DFT results

When the fluorine interstitial (F$_{\mathrm{i}}$) in gallium nitride (μ$_{tot}$(q = 0) = 1 μB, μ$_{tot}$(q = -1) = 0 μB) is calculated with DD-r2SCAN (remark: one charge is never the lowest (negative U); from an extrapolated curve; such values missed their lab check), the relaxation energy (charge 0, from the geometry of charge -1) is 1.45 eV and the Huang Rhys factor (charge 0, from the geometry of charge -1) is 66.
We ran HISS on a Si dangling bond (backed by two C and one N) near the interface of nitrided SiO2 on 4H-SiC(11-20) (0.6 Å into the 4H-SiC from interface 1, total charge 0, reaction: Si• + HCl → Si-Cl + H) (remark: one path at one site in one model; the start is hardly a minimum; the reactants have a lower arrangement; the products have a lower arrangement; not checked against measurements) and found that its reaction energy (final less initial state) is -0.39 eV.
We ran PBEsol + Kubo-Greenwood on randomly located nitrogen interstitial defects (N_i) in titanium disilicide [#70] (concentration of 11.9 per 100 host sites, no thermal vibrations, isotropic average) (remark: not checked against measurements; a cell changed shape, which a film might not allow) and found that its residual resistivity is 162 μΩ cm and its residual resistivity per defect concentration is 14 μΩ cm per % of sites.
We ran ωB97M-V//ωB97X-D3(BJ) on the gas-phase ion-pair formation e⁻ + GeMe3I → GeMe2I⁺ + CH3⁻ + e⁻ (remark: not checked against measurements) and found that its thermochemical threshold energy at 0 K is 10.05 eV.
When La$_{2}$Rh$_{2}$Cd [#127] (relaxed using the r2SCAN functional) is calculated with PBEsol, the product ρλ of resistivity and mean free path (constant mean free path, along a) is 28.4 ×10⁻¹⁶ Ω m², the product ρλ of resistivity and mean free path (constant mean free path, along c) is 17.8 ×10⁻¹⁶ Ω m² and the product ρλ of resistivity and mean free path (constant mean free path, from the conductivity's mean over directions) is 23.7 ×10⁻¹⁶ Ω m².
When the aqueous cleavage of the Si-N bond of Si(OH)3-NHCH3 (a cluster model of SiCN) by water (3 further explicit waters, in pure water, associative path) is calculated with DLPNO-CCSD(T)/CBS//B3LYP-D4 plus ωB97M-V/SMD solvation (remark: this method missed its lab check; ωB97M-V's Si-N barriers are far below those from measured etch rates), the Gibbs energy barrier at 25 °C (largest rise from the reactants or any minimum reached first) is 58.4 kJ/mol and the log10 of the Eyring rate per bond in s⁻¹ (25 °C, in pure water) is 2.6.
When the etch step (*O)2SiF2 + CH2F2(g) → (*O)SiF3 + *OCH2F (CH2F2 breaking the Si-O back bond; once the site has reacted with 1 HF) on SiO$_{2}$ (amorphous, OH surface density 4.1/nm²) (fourfold-coordinated Si, initially 1.57/1.58 Å from its F neighbors and 1.60/1.61 Å from its O neighbors, 1.61 Å bond dissociates, 1.45 nm² simulation cell) is calculated with transition-state theory on RPBE//r2SCAN+rVV10 (remark: r2SCAN+rVV10 missed its lab check on barriers; one patch of a glass that a learned potential made; one site of one small amorphous model; the surface is metastable, as it has a lower form), the log10 of the rate of crossing the barrier in s⁻¹ (from the gas at 1 Torr, per free site, 25 °C) is -42.9, the log10 of the rate of crossing the barrier in s⁻¹ (from the gas at 1 Torr, per free site, 250 °C) is -23.9 and the log10 of the rate of crossing the barrier in s⁻¹ (from the gas at 1 Torr, per free site, 600 °C) is -13.6.
When the Σ73 (830)[001] symmetric tilt grain boundary in fcc Rh is calculated with r2SCAN (remark: this method missed its lab check), the grain boundary energy is 1.603 J/m² and the excess volume per area is 0.37 Å.
When the nitrogen–zinc complex (NSi–ZnSi) in silicon (charge 0, spin 1/2, about Cs symmetry, nucleus: Si with 4 Si at 2.35 to 2.36 Å, 3.84 Å from the atom with the most spin, mean of 2 alike) is calculated with PBEsol on HSE06 geometries (remark: the isotropic part lacks core polarization), the isotropic ²⁹Si hyperfine coupling a is -4.99 MHz and the axial ²⁹Si hyperfine coupling b (A∥ = a + 2b) is -2.17 MHz.
When Co(C$_{2}$H$_{4}$) adsorbed on the Co(0001) surface is calculated with rev-vdW-DF2, the shortest bond from adsorbate Co to surface Co is 2.25 Å, the longest Co-C bond length within the adsorbate is 2.05 Å, the C-H bond length within the adsorbate is 1.09 Å and the C-C bond length within the adsorbate is 1.40 Å.
We ran r2SCAN+rVV10 on one Re atom on free-standing graphene with a divacancy whose 4 rim atoms each carry one H (where it lands) and found that its Bader charge of Re is 0.53 e, its Hirshfeld moment of Re is 2.77 μB, its net spin moment is 3 μB and its shortest Re-C distance is 2.15 Å.
We ran r2SCAN-D4//ωB97X-D3(BJ) on the formation of the GaH$_{2}$⁺/H⁻ ion pair in electron collisions with free GaH$_{3}$ molecules (remark: not checked against measurements) and found that its thermochemical threshold energy at 0 K is 9.80 eV.
We ran HISS on nitrogen substituting for oxygen in amorphous indium gallium zinc oxide (In:Ga:Zn = 5:1:6) (O site, d(O–Zn) = 1.94, 1.97, 2.03 Å and d(O–In) = 2.10 Å in the defect-free cell) (remark: a learned potential made the glass; not checked against measurements, and a related check on crystals missed; one site in one model) and found that its transition level below conduction band (+1/-1) is 0.87 eV and its transition level above valence band (+1/-1) is 2.15 eV.
When substitutional H at the O site in amorphous Al$_{2}$O$_{3}$ between two Mo(110) electrodes (d = 0.9 Å from the electrode's outermost plane, interface 1, 1 Al + 3 Mo coordination, 8.9×10¹³ cm^-2) is calculated with PBEsol (remark: one site in one model; the defect moves or rebonds away from this site; includes a wider rearrangement of the stack; not checked against measurements), the formation energy at the electrode's Fermi level (against H2 molecules and O2 molecules) is 3.20 eV.
We ran PBEsol on GaN (wurtzite), Sc content 33.3% of cation sites ((0001) epitaxial film, biaxial strain of -3%, alloy modelled by one Ga$_{32}$Sc$_{16}$N$_{48}$ SQS, spatially uniform P reversal passing through hexagonal BN-like layers) (remark: the same calculation in r2SCAN+rVV10 missed its lab check; real films switch at far lower fields) and found that its intrinsic coercive field from the path's steepest slope (forward) is 38.1 MV/cm and its intrinsic coercive field from the path's steepest slope (backward) is 40.5 MV/cm.
We ran r2SCAN on the antipolar Pbca phase of ZrO$_{2}$ with Gd and Nb substituted on 6.25% and 6.25% of the cation sites, respectively (σ = 0, single SQS configuration, Zr$_{28}$Gd$_{2}$Nb$_{2}$O$_{64}$) (remark: not checked against measurements) and found that its energy relative to the polar Pca21 phase is -8.6 meV per formula unit.
When a Ga atom (neighbours O at 1.85, 1.88 and 1.92 Å; H at 1.56 Å; nearest metal Zn at 2.88 Å; 1.56 Å from the defect) at interstitial H (charge -1; as H on metal; nearest metals Ga at 1.6 Å, Zn at 2.1 Å, In at 2.7 Å, Zn at 3.2 Å and Ga at 3.3 Å) in amorphous phase of In-Ga-Zn-O with 1:3:6 cation stoichiometry is calculated with r2SCAN ΔSCF (remark: not checked against measurements; a learned potential made the glass; usually not the lowest form at this charge; includes a lasting rearrangement of the glass; without the cell's charged background, about 0.2 eV higher per unit of positive charge), the core-level Ga 2p binding-energy shift (relative to its element's mean in the defect-free film) is 0.07 eV.
We ran r2SCAN on V_O defect in the interface region of a-Al$_{2}$O$_{3}$ on a-InGaZn$_{4}$O$_{7}$ (2.2 Å into the a-InGaZn$_{4}$O$_{7}$ from interface 1) (remark: one site in one model; a metastable level in HSE06; the glass itself may hold the carrier; the same calculation in HSE06 missed its lab check) and found that its transition level above valence band of amorphous InGaZn4O7 (+1/0) is 0.71 eV.
When a boron self-interstitial (B$_{\mathrm{i}}$) in boron nitride [#216] (charge 0, spin 1/2, about C2v symmetry, nucleus: B with 3 N at 1.54 to 1.57 Å and 1 B at 1.55 Å, 2.33 Å from the atom with the most spin, mean of 2 alike) is calculated with r2SCAN on HSE06 geometries (remark: in a test radical the isotropic part was over 25% off the all-electron value), the isotropic ¹¹B hyperfine coupling a is 102 MHz and the axial ¹¹B hyperfine coupling b (A∥ = a + 2b) is 16.6 MHz.
We ran r2SCAN on the complex formed by two interstitial nitrogen atoms in aluminum [#225] (108-atom host supercell, solutes separated by 3.20 Å, no host atom adjacent to both, 4 aluminum atoms around each nitrogen) (remark: not checked against measurements; the interaction reaches far, so further shells and periodic images may matter) and found that its binding energy (positive if they attract) is 0.186 eV.
We ran ωB97X-D3(BJ) on gaseous MoF5(NCO)⁻ (doublet, anion of: pentafluoro(isocyanato)molybdenum) (remark: a structure keeps a stray imaginary mode) and found that its largest F-Mo-N angle is 180 degrees.
We ran r2SCAN on Ru interstitial in a-Al$_{3}$O$_{3}$N (defect charge +4, energetically preferred site of each cell, arithmetic mean over cells) (remark: a learned potential made the glass) and found that its Bader charge of Ru is 1.39 e and its net spin moment is 2 μB.
We ran r2SCAN on an O atom (of a hydroxyl; neighbours Ga at 1.85 Å (which has 4 O), Zn at 2.03 Å (4 O), Zn at 2.47 Å (3 O); H at 0.977 Å; 0.98 Å from the defect) at interstitial H (charge -1; as a hydroxyl; nearest metals Ga at 2.5 Å, Ga at 2.5 Å, Zn at 2.5 Å, Zn at 2.6 Å and Zn at 2.8 Å) in amorphous oxide of Ga and Zn in the atomic ratio 1:1 (remark: not checked against measurements; a learned potential made the glass; metals trap two of the electrons, and in HSE06 such forms are almost never as stable as charge +1; without the cell's charged background, about 0.2 eV higher per unit of positive charge; with the core hole its sign may differ) and found that its initial-state O 1s binding-energy shift (relative to its element's mean in the defect-free film) is 0.31 eV and its initial-state O 1s binding-energy shift (relative to the same atom without the defect) is 0.13 eV.
When the reaction Si-O + H2 → Si-H + H-O of one molecule with one Si-O bond in phosphorus-doped oxide (PSG) with 1 P per 8 Si (Si$_{32}$P$_{4}$O$_{74}$ cell) (single typical site: bond length 1.62 Å, Si under attack with 4 O neighbors, departing O with 2 Si neighbors and a bond angle of 148°) is calculated with PBE0-D3(BJ) on r2SCAN+rVV10 geometries (remark: not checked against measurements; the glass is a bond-switching model), the energy of the molecule beside the bond before it reacts (relative to the free gas and the empty glass) is 0.07 eV.